HSE06 predicts that cubic ScTiW4 (F-43m) has a calculated energy band gap of 0.00 eV. PBEsol gives rhombohedral RbYIn2I6 (R3) a calculated energy band gap of 2.11 eV. HSE06 gives trigonal Pd4TeSe7 (P3m1) a calculated energy band gap of 0.00 eV. Experimentally, unstrained SnTe (Fm-3m) has a band gap of 0.18 eV. HISS+SOC predicts that orthorhombic SnTe (tin telluride) (Pnma) (-3% biaxial strain in the (100) plane, other dimensions held) has a calculated energy band gap of 0.00 eV.